YVO4 (Cmcm) | r²SCAN | C44 42.4 GPa | C55 58.5 GPa | C66 18.9 GPa
LiYbAs (Pnma) | r²SCAN | ytterbium 5d occupation number per atom 1.7 | ytterbium 4f occupation number per atom 13.9 | barycentre of the filled part of the Yb 4f band referenced to the Fermi energy -0.25 eV | arsenic 4s occupation number per atom 1.4 | barycentre of the filled part of the As 4s band referenced to the Fermi energy -11.36 eV | arsenic 4p occupation number per atom 4.1
SrMgCo(PO4)2 (P-1) | r2SCAN+U | ratio of bulk modulus to shear modulus 1.97 | longitudinal wave speed cL 5.90 km/s | vt 3.25 km/s | average acoustic velocity 3.62 km/s | Debye temperature TD 474 K | theoretical minimum κL 1.3 W m⁻¹ K⁻¹
La3Ir8Sn (R3m) | r²SCAN | colour parameter L* 83 | colour parameter a* 1 | CIELAB yellow-blue coordinate b* 7 | metric chroma C*ab 7